Simulation summary

formula; space group; system; functional; remark; result
amorphous In-Ga-Zn oxide (In:Ga:Zn = 3:1:1); -; "In atom (bonded to 5 O; to 6 O without the defect; 2.61 Å from the defect) at an O vacancy (charge 0; the missing O was bonded to 4 In; nearest metals In at 1.9 Å, In at 2.3 Å, In at 2.6 Å, In at 2.6 Å and In at 2.8 Å)"; LAK on r2SCAN geometries; "such values missed their lab check, which had only other elements; a learned potential made the glass; it may ionize in a larger cell"; quadrupole coupling constant C_Q of ¹¹⁵In 179 MHz
Pd2Si; P-62m; Cr diffusion by exchange with a vacancy, on Pd's site, paired with a vacancy of Pd; optB86b-vdW on r2SCAN geometries; "not checked against measurements; activation energies built on it missed their lab check"; "migration energy in the (001) plane 1.20 eV; upper limit on the migration energy for diffusion in all three dimensions 1.35 eV; E_saddle,max (solute hops) − E_min (solute–vacancy pair) 1.15 eV"
gaseous InMe3; -; name: trimethylindium (TMIn); G0W0@ωB97X-D3(BJ)//ωB97X-D3(BJ); -; BE of occupied level 1 (levels counted from the highest, degeneracies grouped) 9.2 eV
an O vacancy with added 2 H near the interface of amorphous La2O3 on amorphous SiO2; -; 1.6 Å into the amorphous SiO2 from interface 1; TASK; "one site in one model; the passivant doesn't stay bonded at the defect; the defect moves or rebonds away from this site; an unsure charge correction; its depth differs with its charge; the same calculation in HSE06 missed its lab check"; +4/0 trap level above the valence band edge of amorphous La2O3 2.44 eV
on Ir(100), the step Ir(cyclo-CCHCHCHCH)(a) → Ir(a) + cyclo-CCHCHCHCH(a); -; -; harmonic transition-state theory on RPBE//rev-vdW-DF2; an adsorbate's ring lies on the surface, and has nearly left its metal; "log₁₀ of the forward rate constant kf (s⁻¹) at 200 °C 7.9; log₁₀ of the forward rate constant kf (s⁻¹) at 300 °C 8.8; log₁₀ of the forward rate constant kf (s⁻¹) at 400 °C 9.4"
NH2O⁻ attack on a Ge(SiH3)3-SiH3 cluster representing SiGe with Ge–Si bond rupture in aqueous medium; -; 3 further explicit waters, etchant at 1 mol/L, direct path with no adduct; r2SCAN-D4/SMD//B3LYP-D4; "this method missed its lab check; the change with temperature is unreliable; rough, as its top isn't a saddle; ωB97M-V's barriers for Ge and SiGe are far above those from measured etch rates"; log10(k_Eyring/s⁻¹) per bond at 80 °C with 1 mol/L etchant -10.7
wet-chemical Ge-Si bond oxidation in SiGe (Ge(OH)3-SiH3 cluster) by aqueous H2O2 containing NH3; -; 3 further explicit waters, etchant at 1 mol/L, its parts already together, multistep oxidation; LC-ωPBE-D3(BJ)/SMD//B3LYP-D4; "this method missed its lab check; the change with temperature is unreliable; ωB97M-V's barriers for Ge and SiGe are far above those from measured etch rates"; lg(k/s⁻¹) per bond from Eyring theory at 80 °C and c(preassociated etchant) = 1 mol/L 0.2
Ir/β-Mo2N(001) (single adatom, clean surface); -; -; RPBE; "the same calculation in r2SCAN+rVV10 missed its lab check on metal adatoms; the adatom is metastable, as it's lower once it enters or rearranges the surface"; adsorption energy referenced to the isolated gas-phase atom (negative if bound) -5.665 eV
lanthanum interstitial in amorphous HfO2; -; charge +3, mean over cells; r2SCAN; "not checked against measurements; a learned potential made the glass; a lower path may be missing"; migration barrier over 10 Å from the lowest-energy site 5.95 eV
unpassivated Cu(111) surface; -; "reaction F* + SiMe3* → SiMe3F (ligand's removal by a reducing agent's fragment; following SiMe3F → SiMe3* + F*; the grafted Si is bonded to three Cu of the surface), 0.88 nm² cell"; RPBE//r2SCAN+rVV10; not checked against measurements; "reaction energy to the separated products -1.91 eV; ΔE_rxn (adsorbed products, before desorption) -1.57 eV; ΔE_des of the gaseous product -0.34 eV"
aniline adsorbed on GaN(10-10), with one OH on each top Ga and one H on each top N; -; coverage 1.01 per nm², intact; HSE06-D3//r2SCAN+rVV10; not checked against measurements; energy of adsorption, negative when adsorption is favorable -0.83 eV
diamond(100)-(2×1), with one H on each dimer atom, after adsorbing 7.9 O per nm²; -; 1.01 nm² cell; HSE06//r2SCAN+rVV10; r2SCAN+rVV10 missed its lab check on level shifts; vacuum level shift relative to the unmodified surface, referenced to the electrostatic potential deep in the slab 1.05 eV
P-vacancy defect near the interface of a pseudomorphically strained In0.5Ga0.5As epilayer on InP(001); -; 2.3 Å into the InP from interface 1, at a site bonded to 4 In; HISS; "one site in one model; shallow levels aren't counted"; "thermodynamically stable charge state for EF at the In0.5Ga0.5As valence band maximum 1 e; stable charge state for the Fermi level at the In0.5Ga0.5As conduction band minimum -1 e"
near-interface V_Ga at Al2SiO5/GaN(0001); -; 4.1 Å into the GaN from interface 2, the N face, (000-1), of GaN against Al2SiO5, at a site bonded to 4 N; TASK; "one site in one model; a metastable level in HSE06; the defect moves or rebonds away from this site; not converged with the cell's size; the same calculation in HSE06 missed its lab check"; "(+3/+1) charge transition level above the VBM of GaN 0.23 eV; (+2/+1) charge transition level above the VBM of GaN 0.16 eV"
a-In-Zn-O (cation ratio In:Zn = 5:1); -; "O atom (bonded to 2 In and 1 Zn; to 3 In and 1 Zn without the defect; 2.61 Å from the defect) at interstitial H (charge +1; as a hydroxyl; nearest metals In at 2.6 Å, In at 2.7 Å, In at 2.8 Å, In at 2.9 Å and In at 3.0 Å)"; LAK on r2SCAN geometries; "such values missed their lab check; a learned potential made the glass"; nuclear quadrupole coupling constant C_Q of ¹⁷O 3.15 MHz
luzonite Ga3AlAs4; -; K-on-Ga substitution, an ordered alloy; HSE06; -; "nearest-neighbour K–As distance, charge state -2 2.90 Å; displacement of K from the lattice site in charge state -2 0.84 Å"
2H-MoTe2; P63/mmc; Mn in an interstitial position, in the growth that favours it most, with chemical potentials relative to the elements of -0.9 eV for Mn; r2SCAN+rVV10 with HSE06 band edges; "a lower state may be missing; the defect may not keep this charge in a larger cell; not checked against measurements"; defect formation energy ΔHD,q (q = +3, EF = EV) 2.33 eV
TiAlN2; I41/amd; Re on Ti's site, an ordered alloy; r2SCAN; not checked against measurements; heat of solution of rhenium (references: bulk Re and bulk Ti) 4.26 eV
Zn/β-Si3N4(0001) (single adatom, clean surface); -; -; r2SCAN+rVV10; the surface is metastable, as it has a lower form; "nearest-neighbor N distance at the saddle point of the minimum-barrier hop 2.12 Å; adatom z coordinate at the saddle point of the easiest hop, with the clean surface's topmost atom at z = 0 0.65 Å; Bader charge in the transition state (TS) of the easiest hop 0.74 e; magnitude of the adatom's Hirshfeld magnetic moment (spin only) at the easiest hop's transition state 0.52 μB"
hydroxylated monoclinic HfO2(-111) surface (2.3 terminal OH/nm², 2.3 bridging OH/nm²); -; "surface O atom (bonded to Hf, and to Mo of the adsorbate; accepting an H bond from O; 0.3 Å above the adsorbate-free surface's top heavy atom; one of 2 alike) beside the adsorbed product of the step O-H* + O-MoO2Cl* → (O)2MoO2* + HCl (earlier: MoO2Cl2 binds at O-H and loses Cl as HCl), coverage 0.76 per nm²"; r2SCAN+rVV10; the product may have lower forms; "d_O-Hf 2.14 Å; O–Mo(ads) bond length 1.83 Å; H···A hydrogen-bond length (accepted from O) 2.04 Å"
amorphous Al2O3 between TiN(001) electrodes with 5.2 more O per nm²; -; "Ti atom (bonded to 5 O at 1.75 to 2.18 Å and 1 N at 2.06 Å; bonded to the added O; 1.9 Å into the amorphous Al2O3 from the electrode's outer plane) at interstitial O (1.7 Å into the amorphous Al2O3 from the electrode's outer plane) in a stack"; r2SCAN ΔSCF; "atoms' shifts narrowly missed their lab check; one small model of the interface; the stack has a lower, rebuilt form; includes a wider rearrangement of the stack; atoms move off their sites; a final state screened by an electron from the metal, up to 1 eV under the poorly screened one"; "Ti 2p3/2 CEBE (zero at EF, scale calibrated to one measured line) 456.39 eV; EB(Ti 2p) − mean EB(Ti 2p, defect-free electrode interior) 1.35 eV"
a shorted capacitor of wurtzite Al0.67Sc0.33N (0001) between Pt(111) electrodes; -; 8 cation planes thick, ordered alloy with zigzag chains of the rarer cation, fcc Pt strained to fit the film, abrupt single-domain model, polarized from bottom to top, with one added H atom in the bottom electrode, one per 55 Å², neutral cell, planes counted from the interface that the polarization points away from; r2SCAN+rVV10; not checked against measurements; "band shift ΔE in cation layer 1 (defective minus pristine, Fermi levels aligned) 0.01 eV; band shift ΔE in cation layer 2 (defective minus pristine, Fermi levels aligned) 0.03 eV; band shift ΔE in cation layer 3 (defective minus pristine, Fermi levels aligned) 0.03 eV; band shift ΔE in cation layer 4 (defective minus pristine, Fermi levels aligned) 0.02 eV; band shift ΔE in cation layer 5 (defective minus pristine, Fermi levels aligned) 0.02 eV; band shift ΔE in cation layer 6 (defective minus pristine, Fermi levels aligned) 0.01 eV"
Ge(111), with one H on each top Ge atom; -; "band of the rock of CH3 bonded to Si (the highest in wavenumber of 3 such; 3 modes per cell) at the reacting site after the step Ge-H* + SiMe3(NMe2) → Ge-SiMe3* + HNMe2, 1.2 nm² cell"; PBEsol; the product may have lower forms; intensity-weighted centroid of the harmonic frequencies 813 cm-1
antiparallel bilayer of GaSe-type AlS on HfS2 midway between AbC AccA and AbC BaaB stacking; -; sites lettered from the bottom, anions in capitals, strained to a common lattice; HSE06-D3(BJ) on r2SCAN+rVV10 geometries; not checked against measurements; electrostatic potential jump from the vacuum below to the vacuum above 17.9 mV
second intermediate in the aqueous cleavage of the Si-O bond of Si(OH)F2-OH by F⁻ with NH4⁺; -; "3 further explicit waters, etchant at 1 mol/L, its parts already together, associative path; at this point: adduct"; B3LYP-D4/C-PCM; -; interatomic distance r(Si-O) for the bond to the departing group 1.876 Å
the gas-phase abstraction Nb(CH3)3Cl2 + CH3 → Nb(CH3)3Cl + CH3Cl; -; -; r2SCAN-D4//ωB97X-D3(BJ); "the same calculation in ωB97M-V missed its lab check on activation energies; the saddle lies below the separated products"; ΔH‡ (298 K, doublet path, vs. separated reactants) 45.6 kJ mol⁻¹
cubic ZnS (F-43m) with Ga on 1.56% of the Zn sites (4.0×10²⁰ cm⁻³); -; periodic array of neutral dopants, at the undoped r2SCAN lattice, no spin-orbit coupling; LAK on r2SCAN geometries; not checked against measurements; "calculated energy gap of the pure host crystal 3.191 eV; calculated doped-supercell band gap (filled to empty bands, sampled k-points) 0.361 eV"
a-In-Ga-O (cation ratio In:Ga = 1:5); -; "Ga atom (bonded to 5 O; 3.75 Å from the defect) at interstitial H (charge -1; as a hydroxyl; nearest metals Ga at 2.2 Å, Ga at 2.4 Å, In at 2.7 Å, In at 3.0 Å and Ga at 3.2 Å)"; LAK on r2SCAN geometries; "such values missed their lab check; a learned potential made the glass; metals trap two of the electrons, and in HSE06 such forms are almost never as stable as charge +1; includes a lasting rearrangement of the glass"; C_Q(⁷¹Ga) 17.6 MHz
antipolar ZrO2 (orthorhombic, Pbca, No. 61) with site occupancies of 6.25% La (cation) and 3.12% F (anion); -; stress-free, one quasi-random Zr30La2O62F2 cell; LDA; not checked against measurements; energy difference from the polar Pca2_1 phase, E − E(Pca2_1) -7.7 meV per formula unit
Aurivillius-phase SrBi2Ta2O9; Cmc21; As-on-Ta substitution, in the growth that favours it most, with chemical potentials relative to the elements of -0.15 eV for As and -5.87 eV for Ta; r2SCAN with HSE06 band edges + a polaron self-interaction correction; not checked against measurements; defect formation energy ΔHD,q (q = +1, EF = EV) 0.50 eV
α-Al2O3; R-3c; Zn on Al's site next to Zn on Al's site, in its lowest form at each charge; HSE06; "the supercell may bias an open shell's anisotropy; not checked against measurements"; "formation energy sensitivity to equibiaxial tensile strain in the (001) plane for the defect with charge 0, ∂E_form/∂ε -256 meV/%; dE_f/dε for uniaxial stress ∥ [100] (ε > 0 in tension, q = 0, min. over orientations) -106 meV/%; strain sensitivity of the defect formation energy under [100] uniaxial tensile stress, signed maximum over orientations (q = 0) -73 meV/%"
Al3Sc; Pm-3m; argon atoms randomly occupying scandium lattice sites, 5.8 per 100 lattice sites, or 23% of the Sc sites; PBEsol; many defects may have changed form on relaxing; "r.m.s. atomic displacement √⟨u²⟩ relative to the lattice sites 0.23 Å; maximum principal strain of any cell against the equal-volume ideal crystal, uncertainty up to 2 percentage points 0.8 %"